Calculated properties

With DFT (PBEsol), we obtain for indium gallium telluride (In3GaTe6) in R3, no. 146 a volume of 30.8 Å³ per atom.